Simulation summary

compound & space group & functional & calculated energy gap [eV] \\
\hline
CsLiHgSe2 & I-4m2 & r2SCAN & 1.3 \\